Simulation summary

[optB88-vdW//rev-vdW-DF2] reaction N2H4* + Cl* → NH2NH* + HCl* on Mo(110) precovered with 5.3 Cl per nm², supercell area of 1.12 nm² (remark: the same calculation in rev-vdW-DF2 missed its lab check on clean surfaces' barriers; the layer rearranges into a higher form than its reference, and a lower one may exist; the clean surface's value is doubtful): transition-state destabilization relative to the clean surface, both energies referenced to the gas (positive = less stable) = 0.15 eV
[rev-vdW-DF2] reaction RuCp2* → Ru(Cp)* + (Cp)* on Ru(10-15) precovered with 1.8 (Cp) per nm², supercell area of 1.69 nm² (remark: this method missed its lab check on clean surfaces' barriers; the barrier may be too high, as the path starts above the reactants' lowest state; it binds differently on the clean surface): transition-state destabilization relative to the clean surface, both energies referenced to the gas (positive = less stable) = 1.87 eV
[r2SCAN+rVV10//rev-vdW-DF2] the reaction CH* → C* + H* on Al/Sc-terminated Al3Sc(111) precovered with 14.6 N per nm², 1.16 nm² cell (remark: the same calculation in rev-vdW-DF2 missed its lab check on clean surfaces' barriers; the layer has a lower arrangement that the search missed; the barrier may be too high, as the path starts above the reactants' lowest state; the surface itself rearranges; counts from the reactant's rearranged layer; may include a further rebuilding of the surface): transition-state destabilization relative to the clean surface, both energies referenced to the gas (positive = less stable) = -0.12 eV
[RPBE//rev-vdW-DF2] the reaction RhCp(CO)2* + H* → Rh(CO)2* + CpH* on Rh(111) precovered with 5.1 H per nm², 1.57 nm² cell (remark: the clean surface's value is doubtful; only an estimate, as no saddle converged; the clean surface's cell may differ in width): transition-state destabilization relative to the clean surface, both energies referenced to the gas (positive = less stable) = 1.87 eV
[r2SCAN+rVV10//rev-vdW-DF2] reaction Si3H8* → SiH3SiH2* + SiH3* on Si-terminated C54-TiSi2(111) precovered with 8.8 Si per nm², supercell area of 1.36 nm² (remark: the same calculation in rev-vdW-DF2 missed its lab check on clean surfaces' barriers; it binds differently on the clean surface): transition-state destabilization relative to the clean surface, both energies referenced to the gas (positive = less stable) = 0.88 eV
[optB88-vdW//rev-vdW-DF2] reaction Ru(acac)2(CO)2* → Ru(acac)2(CO)* + CO* on Al-terminated RuAl(100) precovered with 1.9 acac per nm², 1.61 nm² cell, acac: acetylacetonate (remark: the same calculation in rev-vdW-DF2 missed its lab check on clean surfaces' barriers; the barrier may be too high, as the path starts above the reactants' lowest state; the saddle has no imaginary mode on a rigid slab; the clean surface was searched harder than the layer; it binds differently on the clean surface): transition-state destabilization relative to the clean surface, both energies referenced to the gas (positive = less stable) = 0.10 eV
[r2SCAN+rVV10//rev-vdW-DF2] reaction Ir(C2H4)2(acac)* → Ir(C2H4)(acac)* + C2H4* on Ir(211) precovered with 4.4 Al per nm², 1.82 nm² cell, acac: acetylacetonate (remark: the same calculation in rev-vdW-DF2 missed its lab check on clean surfaces' barriers; DFT didn't follow the whole path; the clean surface's value is doubtful; it binds differently on the clean surface): transition-state destabilization relative to the clean surface, both energies referenced to the gas (positive = less stable) = 0.03 eV
[rev-vdW-DF2] decomposition of adsorbed SiH4 to adsorbed SiH3 and adsorbed H on silicon-terminated CoSi2(111) with 16.1 preadsorbed silicon atoms per square nanometer, supercell area of 1.12 nm² (remark: this method missed its lab check on clean surfaces' barriers; the clean surface's value is doubtful; it binds differently on the clean surface): transition-state destabilization relative to the clean surface, both energies referenced to the gas (positive = less stable) = 0.77 eV
[RPBE//rev-vdW-DF2] reaction SiH2Cl2* → SiH2Cl* + Cl* on Ni/Si-terminated NiSi(111) precovered with 1.9 acac per nm², 1.54 nm² cell, acac: acetylacetonate (remark: it binds differently on the clean surface; the clean surface's cell may differ in width; the clean surface's value is doubtful): transition-state destabilization relative to the clean surface, both energies referenced to the gas (positive = less stable) = 0.01 eV
[RPBE//rev-vdW-DF2] reaction Si2H6* → 2 SiH3* on Si-terminated tetragonal MoSi2(112) precovered with 12.1 O per nm², supercell area of 1.24 nm² (remark: the layer has a lower arrangement that the search missed; the surface itself rearranges; the layer rearranges into a lower form than its reference; may include a further rebuilding of the surface; only an estimate, as no saddle converged; it binds differently on the clean surface): transition-state destabilization relative to the clean surface, both energies referenced to the gas (positive = less stable) = 1.88 eV
[rev-vdW-DF2] reaction Al(Me-amd)* → Al* + Me-amd* on Al-terminated θ-CuAl2(001) precovered with 8.2 N per nm², 1.46 nm² cell, Me-amd: N,N'-dimethylacetamidinate (remark: this method missed its lab check on clean surfaces' barriers; the saddle has no imaginary mode on a rigid slab; the surface itself rearranges; the search may have missed a lower arrangement of the layer; may include a further rebuilding of the surface; the barrier may be too low, as DFT didn't follow the whole path; DFT didn't follow the whole path; it binds differently on the clean surface): transition-state destabilization relative to the clean surface, both energies referenced to the gas (positive = less stable) = 0.60 eV
[r2SCAN+rVV10//rev-vdW-DF2] reaction H2* → 2 H* on Al/Ni-terminated NiAl(110) precovered with 7.5 Cl per nm², supercell area of 0.94 nm² (remark: the same calculation in rev-vdW-DF2 missed its lab check on clean surfaces' barriers; it binds differently on the clean surface): transition-state destabilization relative to the clean surface, both energies referenced to the gas (positive = less stable) = -0.33 eV